First-principles data

The band of the symmetric Ir-C stretch of CH bonded to two C and Ir (mixed with the skeletal bend at CH bonded to two C and Ir; one mode per cell) at the reacting site after the step O-H* + Ir(EtCp)(cod) → O-Ir(cod)* + EtCpH (cod = 1,5-cyclooctadiene) on Q³ α-cristobalite SiO$_2$(101) surface (4.9 SiOH nm⁻²) (cell covering 1.6 square nanometres) was studied in GGA-PBEsol (remark: not checked against measurements; another conformer than in r2SCAN+rVV10; the product may have lower forms), where its infrared intensity (per cell, field normal to the surface) equals 0.6 km/mol.
An O atom (neighbours Ga at 1.82 Å (which has 4 O), Ga at 1.89 Å (4 O), Zn at 1.97 Å (4 O)) in amorphous InGaZnO4 of low density (5.53 g/cm³) (defect-free, quenched sample 7, 1 eV broadening, energy scale calibrated to ZnO's measured peak) was studied in LAK with a full core hole on r²SCAN geometries (remark: not checked against measurements; a learned potential made the glass), where its peak cross-section of the O K-edge absorption (the only peak) equals 1.64 Mb.
an N vacancy near the interface of HfO2 on GaN(0001) (3.5 Å into the GaN from interface 2, the N face, (000-1), of GaN against HfO2, at a site bonded to 4 Ga) was studied in HSE06 hybrid DFT (remark: one site in one model), where its net spin moment (charge state -1) equals 0.00 μB and its shortest distance across the vacancy, Ga-Ga (charge state -1) equals 2.70 Å.
a V_O–2H complex near the interface of the HfO$_2$/SiO$_2$ stack with Si$_{0.75}$Ge$_{0.25}$(001) strained to Si (at a depth of 1.3 Å in a-SiO$_2$ from interface 1, its boundary with the upper Si$_{0.75}$Ge$_{0.25}$(001) surface) was studied in r2SCAN meta-GGA (remark: one site in one model; not checked against measurements), where its binding energy (positive if bound) relative to 2 free H atoms (charge +2 before and after) equals 4.83 eV, its binding energy (positive if bound) relative to 2 free H atoms (charge 0 before and after) equals 6.02 eV, its binding energy (positive if bound) relative to 2 free H atoms (Fermi level at the VBM of Si0.75Ge0.25) equals 6.02 eV, its binding energy (positive if bound) relative to 2 free H atoms (Fermi level at mid-gap of Si0.75Ge0.25) equals 6.02 eV and its binding energy (positive if bound) relative to 2 free H atoms (Fermi level at the CBM of Si0.75Ge0.25) equals 6.02 eV.
O in an interstitial position in niobium(IV) carbide (NbC) [Fm$\bar{3}$m] (O pushes one C aside and takes its lattice position, O$_2$ atmosphere at 1 bar, barring compound formation) was studied in PBEsol on rescaled r²SCAN geometries (remark: not checked against measurements; the defect's cell may have distorted, which slightly raises its energy), where its log10 of the solubility in O atoms per host atom (100 °C) equals -22.7, its log10 of the solubility in O atoms per host atom (400 °C) equals -14.0 and its log10 of the solubility in O atoms per host atom (800 °C) equals -9.9.
Within rev-vdW-DF2, a single Hf adatom on bare TiN(111), ending in Ti (remark: the same calculation in r2SCAN+rVV10 missed its lab check on barriers; the search for paths was incomplete; the program warned about an electronic state) is found to have a hopping diffusion barrier in the easiest direction of 0.148 eV.
The etch step SF4(g) → 2 F (each on 1 In) + SF2 (on 1 As) (SF4 breaking its S-F bond) on InAs(110) at zero adsorbate coverage (simulation cell with a 1.57 nm² cross-section parallel to the surface) was studied in r²SCAN+rVV10 (remark: the saddle may be that of another motion), where its F-S distance at the transition state (a bond that the reaction breaks) equals 2.15 Å and its lower bound on the transition state's imaginary frequency equals 75 cm-1.
Within r2SCAN meta-GGA, P migration by the interstitial mechanism in Ta [Im-3m] (remark: not checked against measurements) is found to have a migration barrier for diffusion in three dimensions (without zero-point energy) of 0.96 eV and a migration barrier for diffusion in three dimensions (with zero-point energy) of 0.93 eV.